Computed values

compound; space group; system; theory; result
Zr₄Pd₅In; #123; -; HSE06; computed band gap E_g 0.0 eV
YLuCl₂Br₄; #5; ε_biax = +0.75% in the (001) plane; PET-MAD-S 1.6+D3(BJ) (machine-learned potential); "total energy per atom referenced to zero strain 0.441 meV/atom; mean in-plane normal stress in the tension-positive convention 0.282 GPa"